Compound	Case	Theory	Remark	Electron affinity at the fixed neutral geometry [eV]	AEA [eV]	Vertical electron detachment energy of the anion [eV]
gaseous Cr(CO)4(NMe3)	name: tetracarbonyl(trimethylamine)chromium	r2SCAN-D4//ωB97X-D3(BJ)	not checked against measurements	1.01	1.42	1.73